DFT results

According to PBEsol, AgInTeS (I212121) has an enthalpy of formation of -0.3 eV/atom.
According to r2SCAN, VO₂ (Cmcm) (+0.75% biaxial strain parallel to (001)) has a lattice parameter a of 5.652 Å and a lattice parameter b of 8.344 Å.
According to optB86b-vdW, Ta₅Nb₃ (Im3̄m) (remark: doubtful) has a density of states N(E) averaged over approximately E_F ± 0.2 eV of 1.463 states/eV per atom.
At the r2SCAN+D3(BJ) level, Ga2Al3B3P8 (P-6m2) shows a density of states N(E) averaged over approximately E_F ± 0.4 eV of 0.311 states/eV per atom.
According to OFR2, MoPtAl (Cmmm) (remark: doubtful: it includes the strain energy of another functional's geometry) has an enthalpy of formation of -0.4 eV/atom.
At the M06-2X level, Ga₄Al₂AsSb₅ (C2) (ε_biax = +1% in the (001) plane, all other strains zero) shows a calculated smallest direct gap of 3.300 eV.
According to BEEF-vdW, YReCo4 (F-43m) has an atomic volume of 14 Å3/atom.
At the PBEsol level, Ti₃ZnIn₂ (P4/mmm) shows a lowest optical phonon frequency at Γ (imaginary shown as negative) of 80.24 cm-1.
At the PBEsol level, TiRh₇ (Fm3̄m) (ε_biax = +2% in the (110) plane, all other strains zero) shows a ΔE vs. the undeformed cell of 21.81 meV atom⁻¹ and a half-trace of the in-plane stress tensor (compression negative) of 12.11 GPa.
According to r2SCAN, NaNbF3 (Imma) (remark: doubtful: the cells may be in different spin or electronic states, so their differences needn't come from the stated change) has an enthalpy of formation of -2.3 eV/atom.
According to PBEsol, PbBeSSe (Cm) has a hole effective mass (harmonic mean over directions) of 0.565 mₑ.
According to LDA, ZrMnPt2 (Pmmm) (remark: not the ground state) has a total magnetic moment per atom of 0.0 μ_B/atom.
At the PBE0 level, HgAlInSe₂Te₂ (C2) shows a calculated smallest direct gap of 2.234 eV.
According to r2SCAN, PdAuAg₂Sn₆ (P2) (under uniaxial strain of +1.6% in the [100] direction) has an atomic volume of 24 Å3/atom.
At the PBEsol level, Ir2Pb (Pnma) (on the lattice of Ir2Sn) shows a calculated bandgap energy of 0.0 eV.
According to HSE06, YTaN₂O (P4mm) (at 5 gigapascals) has a ΔV/V of -7.503 %.